Task: estimate the DFT-r2SCAN result for Pt5HgP (P4/mmm).
Answer: mean interband ε2 from 800 to 2500 nm 46

Task: estimate the DFT-r2SCAN result for Pd5Au6 (Cmmm).
Answer: mean interband ε2 from 800 to 2500 nm 32

Q: What does DFT-r2SCAN give for YPt6In (P4/mmm)?
A: The mean interband ε2 from 800 to 2500 nm is 34.

Task: estimate the DFT-r2SCAN result for TiPt2Zn3 (C2/m).
Answer: mean interband ε2 from 800 to 2500 nm 35